Simulation summary

F* on clean Cu(111), coverage 1.14 per nm² / RPA@PBEsol//r2SCAN+rVV10 (remark: not checked against measurements) / adsorption energy (negative if bound): -3.40 eV
W(CO)<sub>6</sub> adsorbed on OH-terminated 4H-SiC(0001), with one OH on each top Si atom, coverage 1.02 per nm², intact / RPBE-D3//r2SCAN+rVV10 (remark: not checked against measurements; an idealized termination) / adsorption energy (negative if bound): -0.39 eV
EtNH2 adsorbed on hydroxylated monoclinic HfO2(-111), with 2.3 terminal OH and 2.3 bridging OH per nm², coverage 0.76 per nm², intact / r2SCAN+rVV10 (remark: not checked against measurements) / adsorption energy (negative if bound): -1.63 eV
Cl2 adsorbed on α-quartz SiO2(0001) with 9.7 geminal silanols per nm², coverage 0.70 per nm², intact / HSE06-D3//r2SCAN+rVV10 (remark: the same calculation in r2SCAN+rVV10 missed its lab check) / adsorption energy (negative if bound): -0.24 eV
RuO<sub>4</sub> on Al-terminated RuAl(100) with a preadsorbed CH<sub>3</sub> density of 2.8 × 10¹⁴ cm⁻², 1.07 nm² cell / RPBE//rev-vdW-DF2 (remark: the same calculation in rev-vdW-DF2 missed its lab check on clean surfaces; the surface itself rearranges) / adsorption energy (negative if bound): -5.76 eV / change in adsorption energy from the clean surface (positive if weaker): 0.47 eV
atomic Cl adsorbed on Al/Ni-terminated NiAl(110) precovered with 6.4 CH per nm², 0.94 nm² cell / optB88-vdW//rev-vdW-DF2 (remark: the same calculation in rev-vdW-DF2 missed its lab check on clean surfaces; the surface itself rearranges; the layer has a lower arrangement that the search missed) / adsorption energy (negative if bound): -3.52 eV / change in adsorption energy from the clean surface (positive if weaker): -0.23 eV
cyclo-CH<sub>2</sub>CH<sub>2</sub>CH<sub>2</sub>CH<sub>2</sub>CH<sub>2</sub>CH<sub>2</sub>_ads at the W(110) surface / r2SCAN+rVV10//rev-vdW-DF2 (remark: the same calculation in rev-vdW-DF2 missed its lab check) / adsorption energy (negative if bound): -0.77 eV / formation energy (against CH4(g) and H2(g)): 3.58 eV
(1,5-cyclooctadiene)(ethylcyclopentadienyl)iridium adsorbed on Ir(111), with a quarter layer of O in fcc hollows (2×2), coverage 0.98 per nm², intact / rev-vdW-DF2 (remark: not checked against measurements) / adsorption energy (negative if bound): -1.49 eV
adsorbed cyclo[C(CHCH<sub>3</sub>)CHCHCHCH] on the Ru/Si-terminated CsCl-type RuSi(110) surface / RPBE//rev-vdW-DF2 (remark: the same calculation in rev-vdW-DF2 missed its lab check) / adsorption energy (negative if bound): -0.13 eV / formation energy (against CH4(g) and H2(g)): 8.90 eV
octafluorocyclobutane adsorbed on Si0.5Ge0.5(100)-(2×1), with one Cl on each dimer atom, coverage 0.82 per nm², intact / r2SCAN+rVV10 (remark: not checked against measurements; one random arrangement of the alloy) / adsorption energy (negative if bound): -0.26 eV
N2H4 adsorbed on Mo(110) precovered with 1.1 PhEt per nm², 1.75 nm² cell, PhEt: ethylbenzene / r2SCAN+rVV10//rev-vdW-DF2 (remark: the same calculation in rev-vdW-DF2 missed its lab check on clean surfaces) / adsorption energy (negative if bound): -1.66 eV
N<sub>2</sub>/Ge(100)-(2×1)-H (one H bonded to each dimer atom), coverage 0.78 per nm², intact / rev-vdW-DF2//r2SCAN+rVV10 (remark: not checked against measurements) / adsorption energy (negative if bound): -0.10 eV
O<sub>2</sub> on clean Pd(111), coverage 0.95 per nm², intact / RPBE (remark: the same calculation in r2SCAN+rVV10 missed its lab check) / adsorption energy (negative if bound): -0.35 eV
HF adsorbed on an amorphous Si<sub>2</sub>N<sub>2</sub>O surface terminated with 1.7 NH<sub>2</sub>, 3.4 OH and 3.4 NH groups per nm², coverage 0.85 per nm², intact / RPBE-D3//r2SCAN+rVV10 (remark: not checked against measurements; one small patch, and a learned potential made the glass; the surface is metastable, as it has a lower form) / adsorption energy (negative if bound): -0.73 eV
cyclo[CH(SiI3)CHCHCHCH] adsorbed on Si-terminated IrSi(011) (axes b < a < c) / optB88-vdW//rev-vdW-DF2 (remark: the same calculation in rev-vdW-DF2 missed its lab check) / adsorption energy (negative if bound): -1.89 eV / formation energy (against HI(g), SiH4(g), CH4(g) and H2(g)): 1.82 eV
MoO<sub>2</sub>Br on the Si-terminated (110) surface of Mo<sub>3</sub>Si / r2SCAN+rVV10//rev-vdW-DF2 (remark: the same calculation in rev-vdW-DF2 missed its lab check) / adsorption energy (negative if bound): -4.59 eV / formation energy (against Mo(s), HBr(g), H2O(g) and H2(g)): -2.72 eV
HfCp(NMe2)3 adsorbed on bare rutile SnO2(110), coverage 0.78 per nm², intact / r2SCAN+rVV10 (remark: not checked against measurements; partly dissociated, with a bond stretched by over 18%; electrons probably enter the slab's conduction band, so it's sensitive to the cell and method; a lower structure may have been missed; depends on the slab's thickness; at best metastable, as a reacted form is lower in r2SCAN+rVV10) / adsorption energy (negative if bound): -2.72 eV
NbCl<sub>5</sub> on 1 ML fcc-site H preadsorbed on Ru(0001), coverage 0.99 per nm², intact / rev-vdW-DF2 (remark: not checked against measurements) / adsorption energy (negative if bound): -0.50 eV
AlMe3 adsorbed on bare zinc-blende ZnS(110), coverage 0.82 per nm², intact / RPBE-D3//r2SCAN+rVV10 (remark: the same calculation in r2SCAN+rVV10 missed its lab check; counts from the monomer, though the vapour can be largely dimers) / adsorption energy (negative if bound): -0.91 eV
adsorbed cyclo[CH<sub>2</sub>CH<sub>2</sub>CH<sub>2</sub>CH<sub>2</sub>CH<sub>2</sub>] on the Si-terminated TaSi<sub>2</sub>(10-12) surface / r2SCAN+rVV10//rev-vdW-DF2 (remark: the same calculation in rev-vdW-DF2 missed its lab check) / adsorption energy (negative if bound): -0.44 eV / formation energy (against CH4(g) and H2(g)): 3.49 eV
SiMe3(NHSiMe3) adsorbed on diamond(100)-(2×1), with one H on each dimer atom, coverage 0.99 per nm², intact / HSE06-D3//r2SCAN+rVV10 (remark: not checked against measurements) / adsorption energy (negative if bound): -0.64 eV
CoCp(CO)2 adsorbed on Si(111), with one H on each top Si atom, coverage 0.87 per nm², intact / RPBE-D3//r2SCAN+rVV10 (remark: not checked against measurements) / adsorption energy (negative if bound): -0.38 eV
AlMe2Cl adsorbed on chlorinated rutile TiO2(110), with 2.6 terminal Cl and 2.6 bridging Cl per nm², coverage 0.87 per nm², intact / HSE06-D3//r2SCAN+rVV10 (remark: not checked against measurements; depends on the slab's thickness; counts from the monomer, though the vapour can be largely dimers; at best metastable, as a reacted form is lower in r2SCAN+rVV10) / adsorption energy (negative if bound): -1.85 eV
HfCl<sub>4</sub> adsorbed on GaN(0001), Cl-terminated at θ = 3/4 with respect to top Ga, coverage 0.95 per nm², intact / RPBE-D3//r2SCAN+rVV10 (remark: not checked against measurements; the slab has an unscreened polarization field; a bond of the surface opens) / adsorption energy (negative if bound): -0.07 eV
BF<sub>3</sub> on clean Co(0001), coverage 1.19 per nm², intact / vdW-DF2 (remark: the same calculation in r2SCAN+rVV10 missed its lab check) / adsorption energy (negative if bound): -0.19 eV
RhF<sub>5</sub> on the (111) surface of rhodium / rev-vdW-DF2 (remark: this method missed its lab check) / adsorption energy (negative if bound): -4.71 eV / formation energy (against Rh(s), HF(g) and H2(g)): 1.89 eV
HCl on a free-standing MoS<sub>2</sub> monolayer, coverage 0.72 per nm², intact / HSE06-D3//r2SCAN+rVV10 (remark: not checked against measurements) / adsorption energy (negative if bound): -0.23 eV
NO on the (111) surface of platinum / r2SCAN+rVV10//rev-vdW-DF2 (remark: the same calculation in rev-vdW-DF2 missed its lab check) / adsorption energy (negative if bound): -2.18 eV / formation energy (against NH3(g), H2O(g) and H2(g)): 2.28 eV
RuCp2 adsorbed on bare β-Si3N4(0001), coverage 0.67 per nm², intact / ωB97M-V//r2SCAN+rVV10 (remark: not checked against measurements; partly dissociated, with a bond stretched by over 18%; the surface is metastable, as it has a lower form) / adsorption energy (negative if bound): -2.46 eV
SiMe3(NMe2) adsorbed on TiN(111), with a full layer of NH in the places of the next N, coverage 1.08 per nm², intact / rev-vdW-DF2 (remark: not checked against measurements; an idealized termination) / adsorption energy (negative if bound): -0.59 eV
CH<sub>3</sub>CH<sub>2</sub>CH<sub>3</sub> on the Si-terminated (10-12) surface of NbSi<sub>2</sub> / optB88-vdW//rev-vdW-DF2 (remark: the same calculation in rev-vdW-DF2 missed its lab check) / adsorption energy (negative if bound): -0.39 eV / formation energy (against CH4(g) and H2(g)): 0.95 eV
cyclo[CH(CH<sub>2</sub>CH<sub>3</sub>)CH<sub>2</sub>CH<sub>2</sub>CH<sub>2</sub>CH<sub>2</sub>] adsorbed on the Ni-terminated (100) surface of δ-Ni<sub>2</sub>Si (lattice axes b < a < c) / RPBE//rev-vdW-DF2 (remark: the same calculation in rev-vdW-DF2 missed its lab check) / adsorption energy (negative if bound): 0.18 eV / formation energy (against CH4(g) and H2(g)): 5.85 eV